Computed values

- Ca2La4As3N2 (#139), neutral arsenic vacancy (8-fold site), cell size N_atoms = 33: PBEsol density of states N(E) averaged over approximately EF ± 0.4 eV 0.294 states/eV per atom
- NbW3MoC5 (P3m1): r2SCAN density of states N(E) averaged over approximately EF ± 0.4 eV 0.288 states/eV per atom
- HfNi2Si2 (I4/mmm), Fe substituting for Si, 1 in 10: r2SCAN density of states N(E) averaged over approximately EF ± 0.4 eV 0.588 states/eV per atom, spin polarization near the Fermi level -6.71 %, total spin magnetic moment of the cell 3.602 μ_B, highest spin magnetic moment among all atomic sites 2.813 μ_B
- FeIrO4 (#109), neutral iron vacancy, cell size N_atoms = 24: r2SCAN density of states N(E) averaged over approximately EF ± 0.4 eV 0.399 states/eV per atom, spin polarization near the Fermi level -11.97 %, total spin magnetic moment of the cell 1.428 μ_B, highest spin magnetic moment among all atomic sites 3.494 μ_B
- NbIrCu4 (#216), neutral copper-on-iridium antisite, cell size N_atoms = 24: PBEsol density of states N(E) averaged over approximately EF ± 0.4 eV 0.443 states/eV per atom
- In4NP2As (Pmm2): r2SCAN+D3(BJ) density of states N(E) averaged over approximately EF ± 0.4 eV 0.030 states/eV per atom
- ScFe6Ge4 (#166), silicon substitutional on germanium (10-fold site), 1/16 substitution: PBEsol (remark: not the ground state) density of states N(E) averaged over approximately EF ± 0.4 eV 0.994 states/eV per atom, spin polarization near the Fermi level -40.18 %, total spin magnetic moment of the cell 39.15 μ_B, highest spin magnetic moment among all atomic sites 1.719 μ_B
- Ti4BiN2S (#187), tin substitutional on titanium (site 1 of 2), 1/16 substitution: AM05 density of states N(E) averaged over approximately EF ± 0.4 eV 0.552 states/eV per atom